First-principles data

Ti₆HfSiC₄ (No. 187) (fixed Ti₆AlSiC₄ cell) was studied in HSE06, where its density of states within about 0.4 eV of the Fermi level equals 0.301 states/eV per atom.
ordered Hf₁.₅Zr₀.₅Sn (No. 115) ((001)-plane biaxial strain: -1.5%, cell clamped out of plane) was studied in PBEsol, where its lowest optical phonon at the zone centre (negative if imaginary) equals 64.69 cm⁻¹.
RbC₂O₂ (No. 12) was studied in HISS+SOC, where its calculated band gap equals 4.68 eV.
Within PET-OMat-S (machine-learned potential), PbCdSn₂Te₄ (No. 12) is found to have a shear modulus (Hill average) of 13.98 GPa, a Young's modulus (Hill average) of 37.54 GPa, a Poisson's ratio (Hill average) of 0.343, a longitudinal speed of sound in a polycrystal of 2.929 km/s, a transverse speed of sound in a polycrystal of 1.432 km/s and an elastic Debye temperature of 150.1 K.
Within r2SCAN+SOC, CuAgAl2Se2Te2 (P1) is found to have a hole mass (harmonic mean over directions) of 0.337 m_e and an energy of mixing from CuAlSeTe and AgAlSeTe in the Cc structure of 8.821 meV/atom.
Within rev-vdW-DF2, Au₃BiS₄ (No. 121) is found to have a volume of 24.8 Å³/atom.
Within PET-OMat-S (machine-learned potential), ordered ScTe₀.₅S₀.₅ (No. 160) ((112̄0) in-plane biaxial strain of +2%) is found to have a lowest optical phonon at the zone centre (negative if imaginary) of 128.4 cm⁻¹.
HfNi6Sb (P4/mmm) was studied in optB88-vdW, where its volume equals 13.1 Å³/atom.
Within HSE06, Fr2Mn2BrCl5 (Amm2) (+2.4% uniaxial strain along [100]) (remark: not the ground state) is found to have a longest distance from Br to its first shell of neighbours of 2.731 Å.
ScPt₆In (No. 123) was studied in PBEsol, where its phonon-limited resistivity at 300 K equals 16.7 μΩ cm.
Cs₄Na₂PAs (No. 187) was studied in r2SCAN+SOC, where its volume equals 39.8 Å³/atom.
ScTiZr₆Cu₄ (No. 107) ((001) in-plane biaxial strain of -2.4%) was studied in SevenNet-l3i5 (machine-learned potential), where its volume equals 18.7 Å³/atom.
LaIrP (No. 109) was studied in PET-OMat-S (machine-learned potential), where its volume equals 20.9 Å³/atom.
Within r2SCAN+D3(BJ), In2Al3N5 (R3m) (+2% biaxial strain in the (0001) plane) is found to have an energy relative to the unstrained cell of 11.19 meV/atom and a mean in-plane stress, positive in tension of 7.077 GPa.
Mg₃AlB₈ (No. 191) was studied in LDA, where its energy of formation equals -0.16 eV/atom.
Within HISS, Sc₂TiO (No. 65) is found to have a calculated band gap of 0.00 eV.